| formula | space group | method | result |
|---|---|---|---|
| CaTaNb2O8 | Cmmm, #65 | r2SCAN | position of the highest-frequency peak in the tantalum NQR spectrum 155 MHz |
| PbMgOsO6 | P312, #149 | r2SCAN | position of the highest-frequency peak in the magnesium NQR spectrum 0.106 MHz |